## triclinic ordered Na₀.₅Li₀.₅HSe [P1]
r2SCAN results
ρ: 2.499 g/cm^3
mean nearest-neighbour distance: 1.901 Å
average distance d_avg from Li to the 12 nearest atoms: 3.180 Å
average distance d_avg from Na to the 12 nearest atoms: 3.226 Å

## orthorhombic WNbFe [Imma]
r2SCAN results
ρ: 12.16 g/cm^3
mean nearest-neighbour distance: 2.588 Å
lattice parameter a: 5.126 Å
unit-cell parameter b: 5.137 Å
c lattice constant: 6.897 Å
average of the 16 shortest interatomic distances from the W site: 2.997 Å

## monoclinic Zn₂ZrO₄ [C2/m]
r2SCAN results
ρ: 5.226 g/cm^3
mean nearest-neighbour distance: 1.950 Å
lattice parameter a: 11.09 Å
unit-cell parameter b: 3.281 Å
c lattice constant: 5.221 Å
cell angle beta (conventional cell): 107.0 degrees

## RbNaCaH4 [I4mm]
r2SCAN results
ρ: 1.915 g/cm^3
mean nearest-neighbour distance: 2.313 Å
lattice parameter a: 4.385 Å
c lattice constant: 13.76 Å
average of the 9 shortest interatomic distances from the Na site: 2.965 Å